Calculated properties

1. HfNb₃ in P6̄m2: PBEsol D(E) averaged from about 0.2 eV below to about 0.2 eV above E_F 1.347 states/eV per atom, average v_F 3.773 10⁵ m/s
2. Pd2RuIrGe2 in P-6m2: SevenNet-l3i5 (machine-learned potential) V/N 15 Å3/atom
3. Pt₃Ag in Pm3̄m: EAM (force field) G_VRH 64.89 GPa, Young's modulus E in the Hill approximation 179.6 GPa, elastic constant C11 316.7 GPa, elastic constant C12 228.3 GPa, elastic constant C44 83.93 GPa, Poisson's ratio (Voigt–Reuss–Hill average) 0.384
4. Ag₃Cu₂NiPb₂ in Amm2, on the lattice of Ag3Cu2NiSn2: PBE D(E) averaged from about 0.2 eV below to about 0.2 eV above E_F 0.374 states/eV per atom